Simulation summary

alpha-cristobalite SiO₂ (101) surface carrying 4.9 × 10¹⁴ single silanols/cm², band of the bend of OH bonded to Si (the 3rd highest in wavenumber of 3 such; 3 modes per cell) at the reacting site after the step O-H* + Hf(OMe)4 → O-Hf(OMe)3* + MeOH, supercell cross-section 1.6 nm² by r2SCAN+rVV10 (remark: the product may have lower forms) -> share of the named motion in the band 78 %
otherwise H-covered Si(110), band of the twist of SiH2 bonded to Ge and Si (mixed with the rock of SiH3 bonded to Si; one mode per cell) at the reacting site after the step Si2H6(g) → Si2H5* + H* (at two bonded surface atoms (bare Ge and bare Ge)), 1.3 nm² cell by r2SCAN+rVV10 (remark: the product may have lower forms) -> share of the named motion in the band 74 %
β-Si₃N₄(0001) with surface densities of 6.0 nm⁻² for NH₂ and 6.0 nm⁻² for NH, band of the wag of NH2 bonded to Hf and Si (mixed with the twist of NH2 bonded to Hf and Si; the highest in wavenumber of 3 such; one mode per cell) at the reacting site before the step N-HfCl3* + NH3 → N-HfCl2(NH2)* + HCl (earlier: HfCl4 binds at N-H and loses Cl as HCl), supercell cross-section 1.5 nm² by r2SCAN+rVV10 -> share of the named motion in the band 66 %
hydroxylated (1̄11)-oriented monoclinic HfO₂ surface with 2.3 × 10¹⁴ terminal and 2.3 × 10¹⁴ bridging OH per cm², band of the rock of CH2 bonded to C and Zn (one mode per cell) at the reacting site after the step O-H* + ZnEt2 → O-ZnEt* + C2H6, supercell cross-section 1.3 nm² by r2SCAN+rVV10 (remark: the product may have lower forms) -> share of the named motion in the band 58 %
hydroxylated alpha-Al₂O₃ (0001) carrying 15.3 × 10¹⁴ bridging OH/cm², band of the rock of CH3 bonded to C (the higher in wavenumber of 2 such; 3 modes per cell) at the reacting site after the step O-H* + Hf(MeCp)2Me(OMe) → O-Hf(MeCp)2(OMe)* + CH4, supercell cross-section 1.4 nm² by r2SCAN+rVV10 (remark: the product may have lower forms) -> share of the named motion in the band 54 %